Ge₂La (111) (space group Cmmm, no. 65)
functional: r2SCAN
remark: on the first side of (111), O next to La, H to Ge and La
barrier to splitting adsorbed H2O in r2SCAN: 0.59 eV
energy of H2O's fragments side by side in r2SCAN: -0.83 eV
transition-state energy for splitting H2O in r2SCAN: -0.342 eV